Task: estimate the GGA-PBEsol result for TiV2C2(11-20) (R-3m, No. 166) (5.9 Å film).
Answer: work function 3.67 eV

Task: estimate the CHGNet 0.3.0 (machine-learned potential) result for Na3ScBr6(0001) (P-31c, No. 163) (12.9 Å film).
Answer: γ_surf 0.04 J m⁻²

Q: What does GGA-PBEsol give for Ir4CoAl5(1 1 0) (P4/mmm, No. 123) (4.2 Å film)?
A: The total magnetic moment per atom is 0.12 μ_B/atom.

Task: estimate the r²SCAN result for a Fe-on-Si substitution in HP3-SiS2 (12.5% Fe).
Answer: total magnetic moment per cell 4 μB and max. atomic spin moment ms 3.174 μB